Simulation summary

The (101) surface of FeZn (space group P4/mmm) (10.5 Å film) was studied in PET-OMat-S (machine-learned potential), where its γ_surf equals 1.47 J/m2.